First-principles data

* clean W(110), reaction SiH(NMe2)3 → Si(NMe2)3* + H* (SiH(NMe2)3 = tris(dimethylamino)silane) at a full inhibitor layer of butanethiol (bound by BuSH → C4H9S* + ½ H2; 6.1 per nm²), less one molecule per cell,, supercell area of 1.48 nm²: optB88-vdW//r²SCAN+rVV10 (remark: not checked against measurements; from a constrained structure, not a true saddle; the inhibitors move aside, over an unknown barrier; the reference layer relaxed to a lower form) TS energy relative to separated reactants 3.63 eV, activation energy from the adsorbed state 4.39 eV
* bare Ru(0001), reaction CoCp2 → C10H9Co* + H* (by C-H scission; CoCp2 = bis(cyclopentadienyl)cobalt) at a full inhibitor layer of (dimethylamino)trimethylsilane (bound by SiMe3(NMe2) → SiC5H14N* + ½ H2; 1.9 per nm²), less one molecule per cell,, 1.57 nm² cell: optB88-vdW//r²SCAN+rVV10 (remark: not checked against measurements; an unconfirmed saddle) TS energy relative to separated reactants -1.07 eV, activation energy from the adsorbed state 0.30 eV, increase in TS energy caused by the inhibitor, relative to the uninhibited surface, each at its best site 0.22 eV
* a-HfO<sub>2</sub> with an OH site density of 6.7 sites/nm², reaction [C7H7N]H* + Hf(NMe2)4 → [C7H7N]Hf(NMe2)3* + HNMe2 (Hf(NMe2)4 = tetrakis(dimethylamido)hafnium) at a full inhibitor layer of p-toluidine (bound by toluidine + OH* → C7H8N* + H2O; 4.2 per nm²), less one molecule per cell,, supercell area of 1.19 nm²: optB88-vdW//r²SCAN+rVV10 (remark: not checked against measurements; an unconfirmed saddle; one patch of a glass that a learned potential made; other bonds change too) TS energy relative to separated reactants 0.88 eV, activation energy from the adsorbed state 2.06 eV
* bare TiN(100), reaction MoO2Cl2 → MoO2Cl* + Cl* at a full inhibitor layer of hexafluoroacetylacetone (enol) (bound by Hhfac → C5HO2F6* + ½ H2; 2.8 per nm²), 1.78 nm² cell: r²SCAN+rVV10 (remark: not checked against measurements; its electronic state is in doubt; the top may be a constrained point on the way into the layer) TS energy relative to separated reactants 0.63 eV, increase in TS energy caused by the inhibitor, relative to the uninhibited surface, each at its best site 4.58 eV
* model SiOCH: methylated a-SiO<sub>2</sub>, 2.8 Si-CH<sub>3</sub> nm⁻², 1.4 OH nm⁻², reaction O-H* + Cu(dmap)2 → O-Cu(dmap)* + Hdmap (Cu(dmap)2 = bis(1-dimethylamino-2-propoxo)copper) at a full inhibitor layer of (dimethylamino)trimethylsilane (bound by SiMe3(NMe2) + H* → SiC3H9* + C2H7N; 0.7 per nm²), supercell area of 1.45 nm²: HSE06-D3(BJ)//r²SCAN+rVV10 (remark: not checked against measurements; one patch of a glass that a learned potential made; the slab may have a lower form) TS energy relative to separated reactants -0.38 eV, activation energy from the adsorbed state 0.61 eV, increase in TS energy caused by the inhibitor, relative to the uninhibited surface, each at its best site 0.71 eV, ΔE, separated reactants → adsorbed products -0.63 eV, ΔE<sub>r</sub> for non-interacting reactants going to non-interacting products 0.46 eV
* bare Cu(111), reaction Co(CO)3(NO) → Co(CO)3* + NO* at a full inhibitor layer of aniline (bound by aniline → C6H6N* + ½ H2; 5.4 per nm²), 1.48 nm² cell: optB88-vdW//r²SCAN+rVV10 (remark: not checked against measurements; a structure isn't fully relaxed; a surface atom is drawn up, over an unknown barrier; from a constrained structure, not a true saddle) TS energy relative to separated reactants 5.07 eV, activation energy from the adsorbed state 5.45 eV, increase in TS energy caused by the inhibitor, relative to the uninhibited surface, each at its best site 5.30 eV